Calculated properties

Calculations on LaMgAg intermetallic (P6̄2m, #189) (structure optimized with r2SCAN) with r2SCAN meta-GGA yield a ⟨vF⟩ of 3.38 ×10⁵ m/s.
With B2GP-PLYP-D3(BJ)//ωB97X-D3(BJ), we obtain for the gas-phase dissociative electron attachment e⁻ + InMe2(OMe) → InMe2 + OCH3⁻ (remark: not checked against measurements) a 0 K thermochemical threshold energy of 1.90 eV.
Calculations on the reaction Ru(chd)(CO)3 → C9H7O3Ru* + H* (by C-H scission; Ru(chd)(CO)3 = tricarbonyl(1,3-cyclohexadiene)ruthenium) at a full inhibitor layer of (dimethylamino)trimethylsilane (bound by SiMe3(NMe2) → SiC5H14N* + ½ H2; 1.9 per nm²) on bare Ru(0001) (1.57 nm² cell) with optB88-vdW//r2SCAN+rVV10 (remark: not checked against measurements; the inhibitors move aside, over an unknown barrier; the top may be a constrained point on the way into the layer) yield an ETS relative to the separated reactants of 0.42 eV and a TS energy on the inhibited surface relative to that on the uninhibited surface, each at its best site of 2.56 eV.
Calculations on nickel interstitial migration in tantalum disilicide (P6₂22, #180) with r2SCAN meta-GGA (remark: not checked against measurements) yield a diffusion barrier along [100] of 2.40 eV, a barrier to long-range 3D migration of 2.61 eV and an E_sol of Ni at the highest saddle point (μ_Ni = E_bulk) of 3.48 eV.